First-principles data

Nb4BaO6 (space group #123), Ni in dilute solid solution
functional: DFT-r2SCAN
remark: it replaces Nb
enthalpy of solution at saturation: 2.41 eV
volume difference relative to the pure host: -5.5 Å³ per solute atom
magnetic moment of the solute atom: 1.0 μ_B